DFT results

4H-silicon carbide, hydrogen interstitial neighboring phosphorus at the silicon position, at the h site of Si, total magnetic moment 1 μ_B for q = +1 and 0 μ_B for q = 0, metastable configuration for q = 0
functional: HSE06
remark: one charge is never the lowest (negative U); such energies were too low in their lab check
vertical emission energy if radiative (electron capture at charge +1): 1.22 eV
vertical photoionization energy (electron release from charge 0): 2.29 eV
vertical emission energy if radiative (hole capture at charge 0): 0.85 eV
vertical photoionization energy (hole release from charge +1): 1.92 eV